DFT results

orthorhombic intermetallic CdPtAgAu5 in Immm | TM | formation energy: -0.06 eV/atom
tetragonal intermetallic Rh2PdAl in I4/mmm | r2SCAN | formation energy: -0.44 eV/atom
rhombohedral WTaTe4 (tungsten tantalum telluride) in R3m | r2SCAN (remark: doubtful: it includes the strain energy of another functional's geometry) | formation energy: -0.23 eV/atom
hexagonal Ti2PdN (titanium palladium nitride) in P6_3/mmc | r2SCAN | formation energy: -1.25 eV/atom
alpha-tin monoselenide in Pnma | LDA | formation energy: -0.43 eV/atom; vs experiment: formation enthalpy = -88.6 kJ/mol, or -0.459 eV/atom
rhombohedral In5GaNP4As in R3 | r2SCAN | formation energy: -0.31 eV/atom
rhombohedral CdGa4Sb4Te in R3m | PBEsol | formation energy: -0.15 eV/atom
Mg2ScPd3 in P4/mmm | LDA (remark: doubtful: it includes the strain energy of another functional's geometry) | formation energy: -0.81 eV/atom
KAuS in Cmcm | MACE-MPA-0 (machine-learned potential) (remark: doubtful: it relaxed to a cell whose proportions differ from the given one's by over 8%) | formation energy: -0.77 eV/atom
monoclinic MgAs2 (magnesium arsenide) in P2_1/m | r2SCAN | formation energy: -0.23 eV/atom
monoclinic calcium tellurate (CaTeO4) in P2/c | GAM (remark: doubtful: it includes the strain energy of another functional's geometry) | formation energy: -1.59 eV/atom
Rb4ZnAs2 in R-3m | LDA | formation energy: -0.48 eV/atom